First-principles data

Crystal	Symmetry	System	Method	Remark	Result
TaMo3Se7Te	P3m1	-	rVV10	-	electronic density of states near the Fermi level (within about 0.4 eV) 0.264 states/eV per atom; G_VRH 28.35 GPa; Hill-averaged Young's modulus 71.18 GPa; elastic stiffness coefficient c11 150.2 GPa; elastic stiffness coefficient c12 42.53 GPa; elastic stiffness coefficient c13 13.54 GPa
Au₄Cd₂La₅Y	I4mm	-	r2SCAN+SOC	-	electronic density of states near the Fermi level (within about 0.4 eV) 0.837 states/eV per atom
GePbSe₈Sn₂	P2/m	under +1.5% shear between [100] and [010]	rVV10	-	electronic density of states near the Fermi level (within about 0.4 eV) 0.553 states/eV per atom; strain energy 0.384 meV/atom; shear stress 0.305 GPa
4Hb-TaS2	P63/mmc	+1% biaxial strain in the (0001) plane, other dimensions held	r2SCAN+D3(BJ)	-	electronic density of states near the Fermi level (within about 0.4 eV) 0.529 states/eV per atom; strain energy 3.032 meV/atom; mean biaxial stress (tension positive) 2.470 GPa
ordered In₀.₅Ga₀.₅Sb₀.₂₅As₀.₇₅	P4mm	-	PBEsol	-	electronic density of states near the Fermi level (within about 0.4 eV) 0.364 states/eV per atom; largest normal-mode wavenumber at the simulation cell's Brillouin-zone center 217.3 cm-1
Hf₂S₂SeTe₃Zr	Cm	-	rMS-RPBEl	-	electronic density of states near the Fermi level (within about 0.4 eV) 0.187 states/eV per atom
ZrTa2Ru6In3	Cmmm	-	AM05	-	electronic density of states near the Fermi level (within about 0.4 eV) 0.261 states/eV per atom
BaSrPt2Ga2Sn4	Amm2	-	AM05	-	electronic density of states near the Fermi level (within about 0.4 eV) 0.348 states/eV per atom; E_mix (ref. BaPtGaSn₂ and SrPtGaSn₂, both I4mm) 0.764 meV/atom
Nb₃PtTa	Cm	-	LDA	-	electronic density of states near the Fermi level (within about 0.4 eV) 0.861 states/eV per atom
PdTe2	P-3m1	-	mBEEF	-	electronic density of states near the Fermi level (within about 0.4 eV) 0.436 states/eV per atom
SnGe7Pb4	P3m1	-	r2SCAN+rVV10	doubtful	electronic density of states near the Fermi level (within about 0.4 eV) 0.231 states/eV per atom
Ni2InSn	P4/mmm	-	PBEsol	-	electronic density of states near the Fermi level (within about 0.4 eV) 0.375 states/eV per atom; G_VRH 34.00 GPa; Hill-averaged Young's modulus 93.99 GPa; largest normal-mode wavenumber at the simulation cell's Brillouin-zone center 196.6 cm-1; Poisson's ratio (Voigt–Reuss–Hill average) 0.382; speed of sound (longitudinal, polycrystalline) 4.307 km s⁻¹
NbSe3S8	C2	-	HSE06+D3(BJ)	-	electronic density of states near the Fermi level (within about 0.4 eV) 0.263 states/eV per atom
Zr4Ta4HgAu3	I4mm	-	r²SCAN	-	electronic density of states near the Fermi level (within about 0.4 eV) 0.795 states/eV per atom
B₂Ni₃Sc	P6/mmm	-	r2SCAN+rVV10	-	electronic density of states near the Fermi level (within about 0.4 eV) 0.533 states/eV per atom
CuNbNi₆	Cmmm	-	vdW-DF-cx	-	electronic density of states near the Fermi level (within about 0.4 eV) 1.232 states/eV per atom
Nb₃S₈W	R3m	-	r2SCAN+D3(BJ)	-	electronic density of states near the Fermi level (within about 0.4 eV) 0.529 states/eV per atom
ordered Ti₂BiSb₀.₅As₂.₅	Pm	-	r²SCAN	-	electronic density of states near the Fermi level (within about 0.4 eV) 0.315 states/eV per atom; largest normal-mode wavenumber at the simulation cell's Brillouin-zone center 308.6 cm-1; E_mix (ref. Ti₂BiSb₃ and Ti₂BiAs₃, both Fmm2) 6.519 meV/atom
AlGa₃NSb₃	Pm	-	SOGGA11	-	electronic density of states near the Fermi level (within about 0.4 eV) 0.256 states/eV per atom
ReS₈TiV₂	Pmm2	-	optB86b-vdW	-	electronic density of states near the Fermi level (within about 0.4 eV) 0.301 states/eV per atom; spin polarization around the Fermi energy 23.42 %; largest atomic spin magnetic moment 0.790 Bohr magnetons
TaIrPtZn	I-4m2	-	r2SCAN+rVV10	-	electronic density of states near the Fermi level (within about 0.4 eV) 0.290 states/eV per atom
Mg2NbPd2Au	I4/mmm	-	PBEsol	-	electronic density of states near the Fermi level (within about 0.4 eV) 0.466 states/eV per atom; G_VRH 59.26 GPa; Hill-averaged Young's modulus 154.2 GPa; largest normal-mode wavenumber at the simulation cell's Brillouin-zone center 335.6 cm-1; E_mix (ref. Mg₂NbPd₃ and Mg₂NbAu₃, both P4/mmm) 1.615 meV/atom; Poisson's ratio (Voigt–Reuss–Hill average) 0.301
AlIn₂N₂Sb	P3m1	-	AM05	doubtful	electronic density of states near the Fermi level (within about 0.4 eV) 0.185 states/eV per atom
MnPb₂	I4/mcm	-	rev-vdW-DF2	not the ground state	electronic density of states near the Fermi level (within about 0.4 eV) 0.794 states/eV per atom; spin polarization around the Fermi energy -30.71 %; largest atomic spin magnetic moment 3.251 Bohr magnetons
Sc6N3S2O	C2/m	-	r²SCAN	-	electronic density of states near the Fermi level (within about 0.4 eV) 0.296 states/eV per atom
Ge₄MoNbTi₆	C2/m	-	optB88-vdW	-	electronic density of states near the Fermi level (within about 0.4 eV) 0.741 states/eV per atom
tungsten digermanide (WGe₂)	P6₂22	-	PBEsol	-	electronic density of states near the Fermi level (within about 0.4 eV) 0.315 states/eV per atom; largest normal-mode wavenumber at the simulation cell's Brillouin-zone center 252.1 cm-1
FeTi	R3̄m	-	r²SCAN	-	electronic density of states near the Fermi level (within about 0.4 eV) 0.288 states/eV per atom; G_VRH 114.4 GPa; Hill-averaged Young's modulus 289.6 GPa; largest normal-mode wavenumber at the simulation cell's Brillouin-zone center 297.4 cm-1; Poisson's ratio (Voigt–Reuss–Hill average) 0.265; speed of sound (longitudinal, polycrystalline) 7.266 km s⁻¹
Ca₃Mg	P6₃/mmc	-	HSE06	-	electronic density of states near the Fermi level (within about 0.4 eV) 0.842 states/eV per atom
NiPt3Cu8	P-3m1	-	PBEsol	-	electronic density of states near the Fermi level (within about 0.4 eV) 0.443 states/eV per atom; G_VRH 77.65 GPa; Hill-averaged Young's modulus 206.7 GPa; elastic stiffness coefficient c11 349.8 GPa; elastic stiffness coefficient c12 144.0 GPa; elastic stiffness coefficient c13 131.1 GPa
Pd2GaAl2	C2/m	-	PBEsol	-	electronic density of states near the Fermi level (within about 0.4 eV) 0.244 states/eV per atom
SiTiZn₂	C2/m	-	optB86b-vdW	-	electronic density of states near the Fermi level (within about 0.4 eV) 0.351 states/eV per atom